First-principles data

* polar orthorhombic (Pca21) ZrO2 with Zn on 3.12% of the cation sites and compensating vacancies on 1.56% of the O sites, epitaxially strained to the (111) plane of the polar phase at 0% biaxial strain, in its own lowest-energy orientation, single Zr31ZnO63 SQS: r2SCAN+rVV10 volume per cation site 33.96 Å³, mean in-plane stress (positive if tensile) 0.4 GPa
* non-polar orthorhombic (Pbcn) HfO2 with Y on 6.25% of the cation sites and compensating vacancies on 1.56% of the O sites, clamped to the polar phase's (001) plane at -2% biaxial strain, in its own lowest orientation, one quasi-random Hf30Y2O63 cell: r2SCAN+rVV10 volume per cation site 36.01 Å³, mean in-plane stress (positive if tensile) -3.2 GPa
* wurtzite AlN co-doped with Sr (12.5% of cation sites) and Hf (12.5% of cation sites), zero pressure, single Al36Sr6Hf6N48 SQS realization, uniform (no nucleation or domain walls) switching through the layered hexagonal structure: r2SCAN+rVV10 volume per cation site (at the transition state) 22.89 Å³, c/a ratio (at the transition state) 1.269, calculated band gap (at the transition state) 2.0 eV
* Ge- and Sn-codoped o-ZrO2 (Pca2₁), Ge at 3.12% and Sn at 3.12% of the cation sublattice, no applied stress, one quasirandom Zr30GeSnO64 supercell, single-domain homogeneous reversal by way of the T phase (P4_2/nmc): r2SCAN+rVV10 volume per cation site (at the transition state) 34.02 Å³, calculated band gap (at the transition state) 4.3 eV
* cubic zinc-blende AlN with 4.17% of the cations substituted by Ca and 4.17% by Sn, stress-free, Al44Ca2Sn2N48 SQS supercell, one configuration: r2SCAN+rVV10 volume per cation site 21.63 Å³
* polar orthorhombic Pca21 phase of ZrO2 codoped with nitrogen on 1.56% and hydrogen on 1.56% of the anion sites, mechanically free Zr32O62NH cell, single-domain switching, spacer layers turning polar and polar layers nonpolar: r2SCAN+rVV10 volume per cation site (at the transition state) 34.04 Å³, calculated band gap (at the transition state) 4.0 eV
* orthorhombic antipolar polymorph of Hf0.5Zr0.5O2 with Pbca symmetry, epitaxially strained to the (011) plane of the polar phase at -1% biaxial strain, in its own lowest-energy orientation, single Hf16Zr16O64 SQS: r2SCAN+rVV10 volume per cation site 32.98 Å³, mean in-plane stress (positive if tensile) -3.3 GPa
* polar orthorhombic (Pca21) Hf0.5Zr0.5O2 with Sr on 6.25% of the cation sites and compensating vacancies on 3.12% of the O sites, (111) epitaxial film, biaxial strain of +2%, alloy modelled by one Hf15Zr15Sr2O62 SQS, spatially uniform switching where the spacer layers turn polar and the polar layers turn into spacers: r2SCAN+rVV10 volume per cation site (at the transition state) 34.55 Å³, calculated band gap (at the transition state) 4.3 eV
* polar orthorhombic (Pca21) ZrO2 with Be on 3.12% of the cation sites and compensating vacancies on 1.56% of the O sites, (111) film, in-plane biaxial strain -2%, a single quasi-random Zr31BeO63 configuration, best (lowest) unconstrained path found for reversing P in 32 f.u.: r2SCAN+rVV10 volume per cation site (at the transition state) 33.36 Å³, calculated band gap (at the transition state) 4.3 eV
* polar orthorhombic (Pca21) HfO2 with Lu on 6.25% of the cation sites and compensating vacancies on 1.56% of the O sites, (001) film, in-plane biaxial strain +2%, a single quasi-random Hf30Lu2O63 configuration: r2SCAN+rVV10 volume per cation site 34.32 Å³, mean polar displacement of the anions from their fluorite sites 0.255 Å, mean in-plane stress (positive if tensile) 8.5 GPa
* polar orthorhombic (Pca21) ZrO2 with Mg on 6.25% of the cation sites and compensating vacancies on 3.12% of the O sites, (111) film, in-plane biaxial strain 0%, a single quasi-random Zr30Mg2O62 configuration, best (lowest) unconstrained path found for reversing P in 32 f.u.: r2SCAN+rVV10 volume per cation site (at the transition state) 33.88 Å³, calculated band gap (at the transition state) 4.3 eV
* polar orthorhombic (Pca21) HfO2 with La on 6.25% of the cation sites and compensating vacancies on 1.56% of the O sites, epitaxially strained to the (001) plane of the polar phase at -1% biaxial strain, in its own lowest-energy orientation, single Hf30La2O63 SQS: r2SCAN+rVV10 volume per cation site 33.33 Å³, mean in-plane stress (positive if tensile) -4.5 GPa